Ti2ZnSn [P4/mmm], neutral Sn vacancy, 32-atom cell
functional: optPBE-vdW
density of states within about 0.4 eV of the Fermi energy: 0.942 states/eV per atom

Cu5Sc [No. 191], Cu-site Ag (AgCu) (6-fold site), 1-in-30 replacement
functional: HISS
density of states within about 0.4 eV of the Fermi energy: 0.370 states/eV per atom

Hf3Cu2Al7 [R-3m]
functional: r2SCAN
lattice parameter a: 5.241 Å
unit cell dimension c: 24.29 Å
calculated density: 7.340 g/cc
mean distance to the closest neighbouring atom: 2.618 Å
shortest interatomic distance d_min: 2.465 Å

B2 AlCo, Al-site Zn (ZnAl), 1-in-16 replacement
functional: PBEsol
energy of substitution: 1.0 eV